compound & space group & system & method & remark & result \\
\hline
Al3PAs2 & Imm2 & +1.5% biaxial strain in the (001) plane & B3LYP & - & calculated band gap 2.63 eV \\
rhombohedral ordered MgS0.2Te0.8 & R3m, #160 & - & r2SCAN+rVV10 & - & calculated band gap 2.45 eV \\
tetragonal YPd5Sb & P4/mmm, #123 & - & hybrid DFT (HSE06) & without LO-TO splitting & top zone-centre optical mode 213 1/cm \\
tetragonal BaSrCa2P2O & I4mm, #107 & uniaxial strain ε = -0.5% along [001] & DFT (r2SCAN) & - & calculated band gap 1.13 eV \\
HgZnSeTe & R3m & - & hybrid DFT (HSE06) & - & calculated smallest direct gap 0.580 eV; hole effective mass mh* harmonically averaged over directions 0.129 m₀ \\
monoclinic ordered Ga0.25Al0.75Sb & Pm, #6 & - & DFT (LDA) & - & calculated smallest direct gap 0.528 eV \\
tetragonal CuAgZnTiS4 & I-4, #82 & - & DFT (PBEsol) & - & elastic Debye temperature θD 241.2 K \\
tetragonal GaB2N2P & I-4m2, #119 & -1.2% equibiaxial strain in (001) & PET-OMat-S (machine-learned potential) & without LO-TO splitting & top zone-centre optical mode 886 1/cm \\
monoclinic Ca4CdCuO6 & C2/m, #12 & - & hybrid DFT (HSE06) & - & K0 110 GPa \\
tetragonal SrRu2As2 & I4/mmm, #139 & - & DFT (r2SCAN) & - & average volume per atom 19.9 Å3/atom \\
orthorhombic TiNbGaAl & Pmmm, #47 & - & DFT (PBEsol) & - & K0 143 GPa \\
monoclinic ordered In0.5Ga0.5S & C2/c, #15 & - & DFT (r2SCAN) & - & average electron effective mass 0.30 m₀ \\
Mg2CdN2 & I4/mmm & - & DFT (PBEsol) & - & density of states within about 0.2 eV of the Fermi energy 0.231 states/eV per atom \\
cubic KAg3TiSe4 & P-43m, #215 & - & DFT (r2SCAN) & - & density ρ 4.608 g/cm^3; average distance from each atom to its closest neighbor 2.582 Å; unit-cell parameter a 6.397 Å; mean distance between the titanium site and the 4 closest atoms 2.420 Å \\
tetragonal VAu2 & I4/mmm, #139 & - & hybrid DFT (HSE06) & not the ground state & lowest optical phonon frequency at Γ (imaginary shown as negative) 104.8 1/cm \\
orthorhombic chromium monocarbide (CrC) & Cmcm, #63 & - & DFT (r2SCAN) & - & density of states within about 0.2 eV of the Fermi energy 0.540 states/eV per atom; average vF 3.876 10⁵ m/s \\